DFT results

r²SCAN+rVV10//rev-vdW-DF2 run on COOH on Ru(0001) + 1.3 chd/nm² precoverage, 1.59 nm² cell, chd: 1,3-cyclohexadiene (remark: the same calculation in rev-vdW-DF2 missed its lab check on clean surfaces; the search may have missed a lower arrangement of the layer) finished: formation energy relative to H2O(g), CH4(g) and H2(g) = 1.09 eV
r²SCAN+rVV10//rev-vdW-DF2 run on Ir(C2H4)2Cp adsorbed on Ir(111) precovered with 7.4 O per nm², 1.61 nm² cell (remark: the same calculation in rev-vdW-DF2 missed its lab check on clean surfaces) finished: formation energy (against Ir(C2H4)2Cp(g)) = -1.81 eV, shift in adsorption energy vs. the clean surface (positive if weaker) = -0.41 eV